Computed values

[PBEsol at r²SCAN's lattice] ZnTe, nearest-neighbor V_Te–N_Te pair, Cs geometry, charge q = +1 (remark: the structure may be metastable in r2SCAN; further local modes may be missing): average N–Zn bond length (4 bonds of the defect N, 64-site supercell, single k-point) = 1.977 Å